Relaxed structures from a DFT study of a neutral Bi atom on Si's site in clean Si(001)-2×1, strained by −1.5% in its plane

They can include metastable forms and reference structures, such as a clean host or a free molecule. Learned potentials proposed many of the starting structures, and made any amorphous part.

A slab (BiH32Si223, net moment 1 μB), relaxed in r2SCAN+rVV10 with the first 64 atoms held:
256
Lattice="15.1441 0 0 0 15.1441 0 0 0 32.5" pbc="T T F"
H 1.122 1.893 6
H 2.664 1.893 6
H 4.908 1.893 6
H 6.45 1.893 6
H 8.694 1.893 6
H 10.236 1.893 6
H 12.48 1.893 6
H 14.022 1.893 6
H 1.122 5.679 6
H 2.664 5.679 6
H 4.908 5.679 6
H 6.45 5.679 6
H 8.694 5.679 6
H 10.236 5.679 6
H 12.48 5.679 6
H 14.022 5.679 6
H 1.122 9.465 6
H 2.664 9.465 6
H 4.908 9.465 6
H 6.45 9.465 6
H 8.694 9.465 6
H 10.236 9.465 6
H 12.48 9.465 6
H 14.022 9.465 6
H 1.122 13.251 6
H 2.664 13.251 6
H 4.908 13.251 6
H 6.45 13.251 6
H 8.694 13.251 6
H 10.236 13.251 6
H 12.48 13.251 6
H 14.022 13.251 6
Si 0 1.893 6.98
Si 3.786 1.893 6.98
Si 7.572 1.893 6.98
Si 11.358 1.893 6.98
Si 0 5.679 6.98
Si 3.786 5.679 6.98
Si 7.572 5.679 6.98
Si 11.358 5.679 6.98
Si 0 9.465 6.98
Si 3.786 9.465 6.98
Si 7.572 9.465 6.98
Si 11.358 9.465 6.98
Si 0 13.251 6.98
Si 3.786 13.251 6.98
Si 7.572 13.251 6.98
Si 11.358 13.251 6.98
Si 0 0 8.354
Si 3.786 0 8.354
Si 7.572 0 8.354
Si 11.358 0 8.354
Si 0 3.786 8.354
Si 3.786 3.786 8.354
Si 7.572 3.786 8.354
Si 11.358 3.786 8.354
Si 0 7.572 8.354
Si 3.786 7.572 8.354
Si 7.572 7.572 8.354
Si 11.358 7.572 8.354
Si 0 11.358 8.354
Si 3.786 11.358 8.354
Si 7.572 11.358 8.354
Si 11.358 11.358 8.354
Si 1.893 0 9.722
Si 5.679 0 9.73
Si 9.465 0 9.722
Si 13.251 0 9.73
Si 1.893 3.786 9.723
Si 5.679 3.786 9.73
Si 9.465 3.786 9.722
Si 13.251 3.786 9.73
Si 1.893 7.572 9.722
Si 5.679 7.572 9.73
Si 9.465 7.572 9.722
Si 13.251 7.572 9.729
Si 1.893 11.358 9.723
Si 5.679 11.358 9.73
Si 9.465 11.358 9.723
Si 13.251 11.358 9.73
Si 1.893 1.893 11.093
Si 5.68 1.893 11.106
Si 9.465 1.893 11.093
Si 13.251 1.893 11.106
Si 1.893 5.679 11.093
Si 5.679 5.679 11.107
Si 9.465 5.679 11.093
Si 13.251 5.679 11.106
Si 1.893 9.464 11.092
Si 5.679 9.464 11.106
Si 9.465 9.464 11.092
Si 13.251 9.464 11.105
Si 1.893 13.252 11.094
Si 5.68 13.251 11.106
Si 9.465 13.252 11.092
Si 13.25 13.251 11.106
Si 0.007 1.893 12.473
Si 3.779 1.893 12.473
Si 7.58 1.893 12.473
Si 11.35 1.894 12.474
Si 0.008 5.679 12.473
Si 3.778 5.679 12.474
Si 7.581 5.679 12.474
Si 11.35 5.679 12.474
Si 0.008 9.463 12.472
Si 3.778 9.463 12.473
Si 7.58 9.463 12.473
Si 11.35 9.464 12.473
Si 0.007 13.252 12.473
Si 3.779 13.253 12.474
Si 7.581 13.251 12.474
Si 11.35 13.252 12.474
Si 0.007 0.001 13.849
Si 3.774 0.002 13.849
Si 7.583 0 13.848
Si 11.341 0.001 13.848
Si 0.016 3.786 13.847
Si 3.777 3.786 13.847
Si 7.59 3.786 13.848
Si 11.348 3.787 13.848
Si 0.009 7.572 13.848
Si 3.771 7.571 13.85
Si 7.582 7.571 13.849
Si 11.34 7.572 13.848
Si 0.015 11.357 13.843
Si 3.775 11.357 13.844
Si 7.589 11.357 13.846
Si 11.348 11.358 13.846
Si 1.889 0.002 15.244
Si 5.679 0.002 15.201
Si 9.461 0.001 15.25
Si 13.244 0.002 15.199
Si 1.897 3.787 15.246
Si 5.685 3.786 15.195
Si 13.256 3.787 15.196
Si 1.889 7.571 15.248
Si 5.676 7.571 15.2
Si 13.245 7.572 15.196
Si 1.895 11.357 15.243
Si 5.682 11.356 15.19
Si 9.469 11.357 15.247
Si 13.255 11.357 15.192
Si 9.47 3.787 15.25
Si 9.461 7.571 15.251
Si 1.893 1.894 16.629
Si 5.686 1.898 16.565
Si 9.468 1.895 16.636
Si 13.248 1.897 16.564
Si 1.893 5.678 16.634
Si 5.682 5.675 16.563
Si 9.465 5.679 16.637
Si 13.25 5.679 16.56
Si 1.892 9.466 16.63
Si 5.679 9.468 16.559
Si 9.463 9.465 16.635
Si 13.248 9.466 16.559
Si 5.68 13.246 16.555
Si 9.465 13.25 16.631
Si 13.249 13.249 16.557
Si 1.891 13.251 16.624
Si 3.824 1.894 17.965
Si 7.542 1.902 17.98
Si 11.395 1.899 17.979
Si 15.107 1.893 17.969
Si 3.825 5.679 17.971
Si 7.536 5.674 17.978
Si 11.397 5.677 17.974
Si 15.106 5.677 17.97
Si 3.822 9.466 17.967
Si 7.532 9.467 17.974
Si 11.393 9.466 17.973
Si 15.105 9.467 17.967
Si 3.82 13.247 17.959
Si 7.534 13.241 17.966
Si 11.394 13.248 17.969
Si 15.108 13.254 17.962
Si 15.106 -0.001 19.341
Si 3.825 3.784 19.343
Si 15.064 3.784 19.345
Si 3.867 7.575 19.341
Si 7.532 7.573 19.343
Si 11.433 7.572 19.345
Si 15.109 7.573 19.34
Si 3.822 11.36 19.34
Si 11.385 11.359 19.35
Si 15.067 11.364 19.336
Si 3.859 15.139 19.33
Si 7.533 15.137 19.33
Si 11.439 15.142 19.34
Si 7.516 3.791 19.371
Si 11.387 3.791 19.36
Si 7.5 11.356 19.356
Si 1.918 -0.001 20.596
Si 1.869 3.785 20.6
Si 1.92 7.573 20.598
Si 9.485 7.568 20.601
Si 9.442 11.346 20.632
Si 1.867 11.359 20.598
Si 9.485 15.14 20.583
Si 9.455 3.81 20.66
Si 13.279 -0.001 20.828
Si 5.655 3.784 20.828
Si 13.226 3.778 20.832
Si 5.702 7.58 20.83
Si 13.278 7.574 20.823
Si 5.649 11.358 20.828
Si 13.227 11.37 20.815
Si 5.698 15.133 20.806
Si 1.891 1.891 21.949
Si 9.497 1.876 21.948
Si 1.895 5.68 21.949
Si 1.895 9.466 21.949
Si 1.892 13.251 21.95
Si 9.464 5.718 22.005
Si 9.434 9.438 21.966
Si 9.469 13.261 21.957
Si 5.655 1.874 22.219
Si 5.666 5.679 22.237
Si 13.273 5.68 22.233
Si 5.684 9.473 22.25
Si 13.272 9.478 22.219
Si 5.674 13.257 22.237
Si 13.248 13.252 22.245
Si 13.247 1.884 22.251
Si 3.678 1.774 23.505
Si 11.251 1.751 23.509
Si 7.659 1.883 23.453
Si 0.102 2.002 23.504
Si 0.111 5.564 23.507
Si 7.657 5.677 23.486
Si 11.288 5.736 23.503
Si 3.682 5.795 23.504
Si 3.686 9.357 23.501
Si 11.27 9.441 23.46
Si 0.107 9.582 23.505
Si 7.683 9.566 23.497
Si 0.101 13.139 23.504
Si 7.668 13.155 23.503
Si 3.682 13.366 23.504
Si 11.258 13.378 23.521
Si 2.799 3.786 24.243
Si 0.991 7.574 24.25
Si 2.794 11.36 24.246
Si 10.315 11.399 24.241
Si 0.993 15.142 24.248
Si 8.623 15.101 24.266
Si 10.552 3.755 24.439
Si 8.276 3.765 24.646
Si 10.718 7.603 24.773
Si 0.588 3.781 25.002
Si 3.205 7.577 25
Si 0.583 11.361 25.004
Si 8.109 11.367 24.968
Si 3.204 15.141 25.008
Si 10.828 15.139 25.049
Bi 8.024 7.61 25.298

A slab (BiH32Si223, net moment 1 μB), relaxed in r2SCAN+rVV10 with the first 64 atoms held:
256
Lattice="15.1441 0 0 0 15.1441 0 0 0 32.5" pbc="T T F"
H 1.122 1.893 6
H 2.664 1.893 6
H 4.908 1.893 6
H 6.45 1.893 6
H 8.694 1.893 6
H 10.236 1.893 6
H 12.48 1.893 6
H 14.022 1.893 6
H 1.122 5.679 6
H 2.664 5.679 6
H 4.908 5.679 6
H 6.45 5.679 6
H 8.694 5.679 6
H 10.236 5.679 6
H 12.48 5.679 6
H 14.022 5.679 6
H 1.122 9.465 6
H 2.664 9.465 6
H 4.908 9.465 6
H 6.45 9.465 6
H 8.694 9.465 6
H 10.236 9.465 6
H 12.48 9.465 6
H 14.022 9.465 6
H 1.122 13.251 6
H 2.664 13.251 6
H 4.908 13.251 6
H 6.45 13.251 6
H 8.694 13.251 6
H 10.236 13.251 6
H 12.48 13.251 6
H 14.022 13.251 6
Si 0 1.893 6.98
Si 3.786 1.893 6.98
Si 7.572 1.893 6.98
Si 11.358 1.893 6.98
Si 0 5.679 6.98
Si 3.786 5.679 6.98
Si 7.572 5.679 6.98
Si 11.358 5.679 6.98
Si 0 9.465 6.98
Si 3.786 9.465 6.98
Si 7.572 9.465 6.98
Si 11.358 9.465 6.98
Si 0 13.251 6.98
Si 3.786 13.251 6.98
Si 7.572 13.251 6.98
Si 11.358 13.251 6.98
Si 0 0 8.354
Si 3.786 0 8.354
Si 7.572 0 8.354
Si 11.358 0 8.354
Si 0 3.786 8.354
Si 3.786 3.786 8.354
Si 7.572 3.786 8.354
Si 11.358 3.786 8.354
Si 0 7.572 8.354
Si 3.786 7.572 8.354
Si 7.572 7.572 8.354
Si 11.358 7.572 8.354
Si 0 11.358 8.354
Si 3.786 11.358 8.354
Si 7.572 11.358 8.354
Si 11.358 11.358 8.354
Si 1.893 0 9.722
Si 5.679 0 9.73
Si 9.465 0 9.722
Si 13.251 0 9.73
Si 1.893 3.786 9.723
Si 5.679 3.786 9.73
Si 9.465 3.786 9.722
Si 13.251 3.786 9.73
Si 1.893 7.572 9.722
Si 5.679 7.572 9.73
Si 9.465 7.572 9.722
Si 13.251 7.572 9.73
Si 1.893 11.358 9.723
Si 5.679 11.358 9.73
Si 9.465 11.358 9.722
Si 13.251 11.358 9.73
Si 1.893 1.892 11.093
Si 5.679 1.893 11.106
Si 9.465 1.893 11.092
Si 13.25 1.893 11.106
Si 1.893 5.679 11.093
Si 5.679 5.679 11.106
Si 9.465 5.679 11.093
Si 13.251 5.679 11.106
Si 1.893 9.465 11.093
Si 5.679 9.465 11.106
Si 9.465 9.465 11.093
Si 13.251 9.465 11.107
Si 1.893 13.252 11.093
Si 5.679 13.251 11.106
Si 9.465 13.251 11.092
Si 13.25 13.251 11.106
Si 0.007 1.892 12.473
Si 3.779 1.893 12.473
Si 7.58 1.893 12.473
Si 11.35 1.893 12.473
Si 0.007 5.679 12.474
Si 3.778 5.68 12.473
Si 7.58 5.679 12.473
Si 11.35 5.68 12.474
Si 0.008 9.465 12.474
Si 3.778 9.465 12.473
Si 7.581 9.465 12.474
Si 11.35 9.465 12.474
Si 0.007 13.252 12.473
Si 3.779 13.251 12.473
Si 7.58 13.251 12.473
Si 11.35 13.252 12.473
Si 0.012 0 13.848
Si 3.778 0 13.847
Si 7.589 0 13.847
Si 11.348 0 13.848
Si 0.009 3.785 13.847
Si 3.77 3.787 13.847
Si 7.582 3.786 13.848
Si 11.341 3.786 13.847
Si 0.016 7.572 13.849
Si 3.778 7.572 13.848
Si 7.591 7.572 13.848
Si 11.35 7.572 13.848
Si 0.009 11.359 13.847
Si 3.77 11.358 13.847
Si 7.582 11.358 13.848
Si 11.341 11.359 13.847
Si 1.895 0 15.242
Si 5.685 0 15.196
Si 9.469 0 15.249
Si 13.251 0 15.2
Si 1.889 3.786 15.247
Si 5.675 3.786 15.195
Si 9.461 3.786 15.249
Si 13.247 3.784 15.194
Si 1.898 7.572 15.248
Si 5.686 7.572 15.196
Si 9.471 7.572 15.25
Si 13.255 7.572 15.198
Si 1.889 11.358 15.247
Si 5.675 11.358 15.195
Si 9.461 11.358 15.249
Si 13.247 11.36 15.194
Si 1.89 1.891 16.628
Si 5.679 1.893 16.559
Si 9.463 1.893 16.634
Si 13.245 1.895 16.563
Si 1.895 5.679 16.632
Si 5.683 5.679 16.56
Si 9.468 5.679 16.634
Si 13.253 5.675 16.558
Si 1.895 9.465 16.632
Si 5.683 9.466 16.559
Si 9.468 9.465 16.635
Si 13.253 9.469 16.558
Si 13.245 13.25 16.564
Si 1.89 13.254 16.628
Si 5.679 13.251 16.56
Si 9.463 13.251 16.634
Si 3.82 1.889 17.964
Si 7.534 1.895 17.972
Si 11.389 1.896 17.978
Si 15.105 1.891 17.967
Si 3.827 5.677 17.969
Si 7.538 5.679 17.973
Si 11.401 5.673 17.971
Si 15.108 5.679 17.969
Si 3.827 9.466 17.968
Si 7.538 9.466 17.972
Si 11.401 9.471 17.97
Si 15.108 9.466 17.969
Si 7.534 13.25 17.973
Si 11.389 13.247 17.978
Si 3.82 13.254 17.964
Si 15.105 13.254 17.967
Si 3.815 0 19.343
Si 7.484 0 19.344
Si 11.384 0 19.348
Si 15.058 0 19.344
Si 3.864 3.78 19.337
Si 7.544 3.786 19.35
Si 15.109 3.783 19.34
Si 3.826 7.572 19.342
Si 7.501 7.572 19.346
Si 11.412 7.572 19.332
Si 15.066 7.572 19.343
Si 3.864 11.364 19.337
Si 7.543 11.358 19.35
Si 15.109 11.361 19.339
Si 11.429 3.787 19.359
Si 11.428 11.356 19.359
Si 1.861 0 20.601
Si 9.427 0 20.604
Si 1.92 3.784 20.597
Si 9.485 3.8 20.634
Si 1.871 7.572 20.598
Si 9.462 7.573 20.585
Si 9.484 11.344 20.635
Si 1.919 11.36 20.597
Si 5.643 0 20.829
Si 13.217 0 20.829
Si 5.704 3.775 20.817
Si 13.283 3.782 20.826
Si 5.657 7.572 20.826
Si 13.23 7.572 20.831
Si 5.704 11.369 20.818
Si 13.283 11.362 20.827
Si 1.897 5.677 21.948
Si 1.896 9.467 21.948
Si 1.891 1.894 21.952
Si 9.458 1.89 21.966
Si 9.505 5.714 21.962
Si 9.505 9.43 21.963
Si 1.891 13.25 21.951
Si 9.458 13.255 21.966
Si 5.679 1.89 22.247
Si 13.251 1.89 22.244
Si 5.665 5.668 22.224
Si 13.255 5.67 22.237
Si 5.664 9.476 22.225
Si 13.255 9.473 22.238
Si 5.679 13.253 22.246
Si 13.251 13.254 22.244
Si 7.679 5.689 23.443
Si 7.677 9.452 23.444
Si 7.663 1.747 23.527
Si 0.102 1.78 23.508
Si 3.682 2.007 23.506
Si 11.258 1.992 23.512
Si 3.684 5.563 23.505
Si 11.265 5.604 23.501
Si 0.104 5.788 23.497
Si 0.104 9.354 23.498
Si 11.265 9.541 23.501
Si 3.683 9.584 23.505
Si 3.682 13.139 23.505
Si 11.258 13.153 23.512
Si 0.102 13.362 23.508
Si 7.664 13.394 23.527
Si 2.794 0.001 24.248
Si 8.603 3.723 24.226
Si 0.993 3.785 24.247
Si 2.794 7.573 24.238
Si 0.993 11.356 24.248
Si 8.602 11.417 24.226
Si 10.353 0.001 24.261
Si 10.843 7.572 24.668
Si 0.584 -0.001 25.004
Si 8.142 -0.001 25.043
Si 3.205 3.785 25.007
Si 10.8 3.794 24.972
Si 0.584 7.571 24.993
Si 3.206 11.361 25.007
Si 10.799 11.35 24.971
Bi 8.181 7.57 25.304

A slab (BiH32Si223, net moment 1 μB), relaxed in r2SCAN+rVV10 with the first 64 atoms held:
256
Lattice="15.1441 0 0 0 15.1441 0 0 0 32.5" pbc="T T F"
H 1.122 1.893 6
H 2.664 1.893 6
H 4.908 1.893 6
H 6.45 1.893 6
H 8.694 1.893 6
H 10.236 1.893 6
H 12.48 1.893 6
H 14.022 1.893 6
H 1.122 5.679 6
H 2.664 5.679 6
H 4.908 5.679 6
H 6.45 5.679 6
H 8.694 5.679 6
H 10.236 5.679 6
H 12.48 5.679 6
H 14.022 5.679 6
H 1.122 9.465 6
H 2.664 9.465 6
H 4.908 9.465 6
H 6.45 9.465 6
H 8.694 9.465 6
H 10.236 9.465 6
H 12.48 9.465 6
H 14.022 9.465 6
H 1.122 13.251 6
H 2.664 13.251 6
H 4.908 13.251 6
H 6.45 13.251 6
H 8.694 13.251 6
H 10.236 13.251 6
H 12.48 13.251 6
H 14.022 13.251 6
Si 0 1.893 6.98
Si 3.786 1.893 6.98
Si 7.572 1.893 6.98
Si 11.358 1.893 6.98
Si 0 5.679 6.98
Si 3.786 5.679 6.98
Si 7.572 5.679 6.98
Si 11.358 5.679 6.98
Si 0 9.465 6.98
Si 3.786 9.465 6.98
Si 7.572 9.465 6.98
Si 11.358 9.465 6.98
Si 0 13.251 6.98
Si 3.786 13.251 6.98
Si 7.572 13.251 6.98
Si 11.358 13.251 6.98
Si 0 0 8.354
Si 3.786 0 8.354
Si 7.572 0 8.354
Si 11.358 0 8.354
Si 0 3.786 8.354
Si 3.786 3.786 8.354
Si 7.572 3.786 8.354
Si 11.358 3.786 8.354
Si 0 7.572 8.354
Si 3.786 7.572 8.354
Si 7.572 7.572 8.354
Si 11.358 7.572 8.354
Si 0 11.358 8.354
Si 3.786 11.358 8.354
Si 7.572 11.358 8.354
Si 11.358 11.358 8.354
Si 1.893 0 9.722
Si 5.679 0 9.73
Si 9.465 0 9.722
Si 13.251 0 9.73
Si 1.893 3.786 9.723
Si 5.679 3.786 9.73
Si 9.465 3.786 9.722
Si 13.251 3.786 9.73
Si 1.893 7.572 9.722
Si 5.679 7.572 9.729
Si 9.465 7.572 9.722
Si 13.251 7.572 9.73
Si 1.893 11.358 9.723
Si 5.679 11.358 9.73
Si 9.465 11.358 9.722
Si 13.251 11.357 9.729
Si 1.893 1.893 11.093
Si 5.68 1.893 11.106
Si 9.465 1.893 11.093
Si 13.251 1.893 11.107
Si 1.893 5.679 11.093
Si 5.68 5.679 11.106
Si 9.465 5.679 11.092
Si 13.251 5.679 11.106
Si 1.893 9.465 11.093
Si 5.68 9.465 11.106
Si 9.465 9.465 11.093
Si 13.251 9.465 11.107
Si 1.893 13.251 11.093
Si 5.679 13.251 11.106
Si 9.464 13.251 11.092
Si 13.249 13.251 11.105
Si 0.008 1.892 12.474
Si 3.779 1.893 12.473
Si 7.581 1.893 12.474
Si 11.349 1.893 12.474
Si 0.008 5.679 12.473
Si 3.779 5.68 12.473
Si 7.58 5.679 12.473
Si 11.349 5.68 12.474
Si 0.009 9.464 12.474
Si 3.779 9.465 12.473
Si 7.581 9.465 12.474
Si 11.35 9.465 12.474
Si 0.006 13.251 12.47
Si 3.779 13.251 12.473
Si 7.58 13.25 12.473
Si 11.348 13.251 12.473
Si 3.778 0 13.846
Si 7.589 -0.001 13.847
Si 11.347 -0.001 13.848
Si 0.009 3.787 13.847
Si 3.77 3.787 13.846
Si 7.582 3.786 13.848
Si 11.34 3.787 13.848
Si 0.016 7.571 13.849
Si 3.778 7.573 13.848
Si 7.59 7.572 13.848
Si 11.348 7.573 13.849
Si 0.01 11.36 13.845
Si 3.773 11.357 13.848
Si 7.582 11.358 13.848
Si 11.34 11.359 13.848
Si 0.013 15.142 13.847
Si 13.252 -0.001 15.197
Si 1.89 3.787 15.246
Si 5.674 3.787 15.196
Si 9.459 3.787 15.25
Si 13.246 3.787 15.194
Si 1.898 7.573 15.247
Si 5.685 7.574 15.196
Si 13.254 7.572 15.198
Si 1.89 11.361 15.243
Si 5.678 11.357 15.199
Si 13.247 11.359 15.192
Si 1.896 15.14 15.242
Si 5.685 15.142 15.196
Si 9.469 15.142 15.25
Si 9.47 7.573 15.251
Si 9.46 11.357 15.25
Si 1.884 1.889 16.622
Si 5.677 1.892 16.557
Si 9.462 1.893 16.634
Si 13.242 1.895 16.557
Si 1.894 5.68 16.633
Si 5.681 5.681 16.56
Si 9.466 5.68 16.636
Si 13.248 5.678 16.561
Si 1.89 9.469 16.627
Si 5.686 9.464 16.564
Si 9.466 9.465 16.638
Si 13.25 9.468 16.557
Si 9.466 13.25 16.636
Si 13.254 13.249 16.559
Si 1.904 13.251 16.632
Si 5.684 13.251 16.563
Si 3.813 1.879 17.955
Si 7.531 1.891 17.971
Si 11.39 1.9 17.975
Si 15.099 1.893 17.963
Si 3.826 5.681 17.971
Si 7.534 5.683 17.973
Si 11.394 5.677 17.977
Si 15.106 5.682 17.968
Si 3.821 9.477 17.96
Si 7.54 9.463 17.983
Si 11.399 9.469 17.973
Si 15.106 9.469 17.966
Si 3.833 13.249 17.979
Si 7.537 13.249 17.978
Si 11.398 13.244 17.97
Si 15.116 13.25 17.962
Si 7.494 0.001 19.35
Si 15.073 -0.001 19.334
Si 3.841 3.77 19.323
Si 7.533 3.786 19.341
Si 15.087 3.785 19.336
Si 3.811 7.587 19.331
Si 11.398 7.575 19.344
Si 15.057 7.577 19.34
Si 15.122 11.361 19.34
Si 11.399 15.142 19.333
Si 3.829 0.001 19.35
Si 11.418 3.789 19.363
Si 7.504 7.567 19.361
Si 3.885 11.355 19.355
Si 7.549 11.358 19.357
Si 11.439 11.357 19.355
Si 1.87 0.001 20.601
Si 1.897 3.781 20.588
Si 9.466 3.785 20.634
Si 1.86 7.585 20.596
Si 9.456 7.577 20.621
Si 9.497 11.345 20.627
Si 1.933 11.359 20.603
Si 9.45 15.137 20.594
Si 5.686 3.739 20.794
Si 13.267 3.797 20.837
Si 5.639 7.61 20.816
Si 13.224 7.575 20.833
Si 5.726 11.346 20.848
Si 13.295 11.361 20.821
Si 5.658 15.142 20.843
Si 13.232 15.138 20.811
Si 1.893 1.897 21.95
Si 1.83 5.68 21.923
Si 9.478 1.875 21.956
Si 9.545 5.687 21.962
Si 1.913 9.469 21.962
Si 9.515 9.457 21.982
Si 1.905 13.253 21.954
Si 9.478 13.255 21.956
Si 5.465 5.658 22.11
Si 13.265 1.883 22.22
Si 13.269 9.475 22.235
Si 13.266 13.255 22.231
Si 5.686 1.89 22.27
Si 13.224 5.688 22.26
Si 5.723 9.464 22.293
Si 5.696 13.247 22.256
Si 7.699 1.709 23.519
Si 0.1 1.776 23.503
Si 3.677 2.013 23.511
Si 11.285 1.979 23.496
Si 3.586 5.558 23.487
Si 0.074 5.795 23.503
Si 0.111 9.354 23.504
Si 7.746 9.382 23.548
Si 11.293 9.548 23.499
Si 3.706 9.584 23.523
Si 3.695 13.143 23.513
Si 11.28 13.147 23.501
Si 0.111 13.36 23.501
Si 7.694 13.371 23.515
Si 11.248 5.635 23.551
Bi 7.549 5.839 23.766
Si 2.79 0.002 24.247
Si 0.974 3.788 24.243
Si 2.773 7.591 24.244
Si 8.634 11.394 24.218
Si 0.998 11.355 24.252
Si 10.379 15.132 24.259
Si 8.745 3.583 24.352
Si 10.638 7.625 24.619
Si 3.184 3.789 25.015
Si 10.943 3.766 25.014
Si 0.567 7.572 25.003
Si 3.209 11.366 25.011
Si 10.83 11.357 24.972
Si 0.58 15.141 25.001
Si 8.17 15.109 25.046
Si 8.356 7.891 25.344
